## KCaBO3 (space group P63/mmc)
DFT-r2SCAN results
average volume of potassium atoms by Bader partitioning: 17.9 Å^3
average volume of calcium atoms by Bader partitioning: 11.8 Å^3
average volume of boron atoms by Bader partitioning: 1.6 Å^3
average volume of oxygen atoms by Bader partitioning: 16.5 Å^3

## Ba2InO3Br (space group P4/nmm)
DFT-r2SCAN results
average volume of barium atoms by Bader partitioning: 24.3 Å^3
average volume of indium atoms by Bader partitioning: 12.4 Å^3
average volume of oxygen atoms by Bader partitioning: 15.3 Å^3
average volume of bromine atoms by Bader partitioning: 34.9 Å^3

## Li3Cu4CrO8 (space group C2/m)
r2SCAN+U results
average volume of lithium atoms by Bader partitioning: 3.0 Å^3
average volume of copper atoms by Bader partitioning: 8.8 Å^3
average volume of chromium atoms by Bader partitioning: 6.8 Å^3
average volume of oxygen atoms by Bader partitioning: 11.9 Å^3

## TlBa2Cu2AmO7 (space group Pmm2)
r2SCAN+U results
average volume of thallium atoms by Bader partitioning: 19.6 Å^3
average volume of barium atoms by Bader partitioning: 22.3 Å^3
average volume of copper atoms by Bader partitioning: 10.1 Å^3
average volume of americium atoms by Bader partitioning: 15.9 Å^3
average volume of oxygen atoms by Bader partitioning: 13.0 Å^3

## Hf5O2N5 (space group C2/m)
DFT-r2SCAN results
average volume of hafnium atoms by Bader partitioning: 10.4 Å^3
average volume of oxygen atoms by Bader partitioning: 11.7 Å^3
average volume of nitrogen atoms by Bader partitioning: 12.7 Å^3

## C16H24N6O6S2 (space group P-1)
r2SCAN+rVV10 results
average volume of carbon atoms by Bader partitioning: 10.0 Å^3
average volume of hydrogen atoms by Bader partitioning: 4.7 Å^3
average volume of oxygen atoms by Bader partitioning: 17.2 Å^3
average volume of nitrogen atoms by Bader partitioning: 16.5 Å^3
average volume of sulfur atoms by Bader partitioning: 5.2 Å^3

## PbCu2GeS4 (space group I-42m)
DFT-r2SCAN results
average volume of lead atoms by Bader partitioning: 25.4 Å^3
average volume of copper atoms by Bader partitioning: 14.8 Å^3
average volume of germanium atoms by Bader partitioning: 13.1 Å^3
average volume of sulfur atoms by Bader partitioning: 24.9 Å^3

## Y2BiGaS6 (space group P21/m)
r2SCAN+rVV10 results
average volume of yttrium atoms by Bader partitioning: 14.2 Å^3
average volume of bismuth atoms by Bader partitioning: 23.0 Å^3
average volume of gallium atoms by Bader partitioning: 13.2 Å^3
average volume of sulfur atoms by Bader partitioning: 30.7 Å^3

## C3H10NBr (space group P21/m)
r2SCAN+rVV10 results
average volume of carbon atoms by Bader partitioning: 9.0 Å^3
average volume of hydrogen atoms by Bader partitioning: 5.5 Å^3
average volume of nitrogen atoms by Bader partitioning: 9.0 Å^3
average volume of bromine atoms by Bader partitioning: 42.3 Å^3

## Pb3AtBr5 (space group C2/m)
r2SCAN+rVV10 results
average volume of lead atoms by Bader partitioning: 26.3 Å^3
average volume of astatine atoms by Bader partitioning: 55.2 Å^3
average volume of bromine atoms by Bader partitioning: 42.6 Å^3

## La2Pd2Ga (space group P4/mbm)
DFT-r2SCAN results
average volume of lanthanum atoms by Bader partitioning: 22.1 Å^3
average volume of palladium atoms by Bader partitioning: 24.1 Å^3
average volume of gallium atoms by Bader partitioning: 26.1 Å^3

## RbFe2AuI8 (space group C2/m)
r2SCAN+U+rVV10 results
average volume of rubidium atoms by Bader partitioning: 31.5 Å^3
average volume of iron atoms by Bader partitioning: 14.8 Å^3
average volume of gold atoms by Bader partitioning: 23.3 Å^3
average volume of iodine atoms by Bader partitioning: 48.3 Å^3

## GeSi (space group C2/m)
DFT-r2SCAN results
average volume of germanium atoms by Bader partitioning: 23.9 Å^3
average volume of silicon atoms by Bader partitioning: 20.0 Å^3

## FeAgZn (space group P4/nmm)
DFT-r2SCAN results
average volume of iron atoms by Bader partitioning: 12.2 Å^3
average volume of silver atoms by Bader partitioning: 17.6 Å^3
average volume of zinc atoms by Bader partitioning: 13.1 Å^3

## TlCrI4 (space group C2/c)
r2SCAN+U+rVV10 results
average volume of thallium atoms by Bader partitioning: 34.9 Å^3
average volume of chromium atoms by Bader partitioning: 11.7 Å^3
average volume of iodine atoms by Bader partitioning: 44.7 Å^3

## Fr2TlZrOF5 (space group I4mm)
DFT-r2SCAN results
average volume of francium atoms by Bader partitioning: 40.0 Å^3
average volume of thallium atoms by Bader partitioning: 28.3 Å^3
average volume of zirconium atoms by Bader partitioning: 10.1 Å^3
average volume of oxygen atoms by Bader partitioning: 18.2 Å^3
average volume of fluorine atoms by Bader partitioning: 16.4 Å^3